First-principles data

We ran r²SCAN on the FeAl<sub>3</sub> (221) surface (P4<sub>2</sub>/mnm) (NM calculation) (remark: may be polar) and found that its specific surface energy is 2.01 J/m2.
We ran r²SCAN on Nb<sub>8</sub>Mo<sub>8</sub>Al<sub>4</sub>C<sub>12</sub>O (P6<sub>3</sub>/mmc) (NM calculation) and found that its average volume per atom is 12.2 Å³/atom.
We ran HSE06 on Bi6MoO12 (R-3) and found that its calculated smallest direct gap is 2.89 eV.
We ran r²SCAN on Mn4Fe3Al (R-3m) and found that its B<sub>0</sub> is 73 GPa.
When Hf<sub>2</sub>AlSi (Amm2) is calculated with r²SCAN, the average volume per atom is 17.9 Å³/atom.
We ran r²SCAN+rVV10 on AgZn<sub>2</sub>AlSe<sub>4</sub> (I-42m) and found that its elongation of the equilibrium crystal shape is 1, its flatness of the equilibrium crystal shape is 1.009, its area fraction of the dominant facet family in the Wulff shape is 47 %, its weighted surface energy of the Wulff shape is 0.56 J/m2, its energy of formation for a particle 5 nanometres in size is -0.655 eV/atom and its equilibrium morphology sphericity is 0.93.
When brownmillerite Ca<sub>2</sub>Al<sub>2</sub>O<sub>5</sub> is calculated with HSE06, the smallest vertical energy difference, up to 5 eV, between the electron band and the next band near the conduction band edge in HSE06 is 1.98 eV.
We ran r²SCAN on the VMnGa<sub>5</sub> (210) surface (Cmmm) (remark: perhaps lowered by a distortion) and found that its specific surface energy is 1.21 J/m2.